Simulation summary

Within HSE06, N_O defect near the interface between amorphous Al2O3 and the amorphous InGa3Zn2O8 beneath it (6.3 Å into the amorphous InGa3Zn2O8 from interface 1) (remark: one site in one model; includes a wider rearrangement of the stack; an unsure charge correction; this method missed its lab check) is found to have a transition level above valence band of amorphous InGa3Zn2O8 (+5/+4) of 1.84 eV.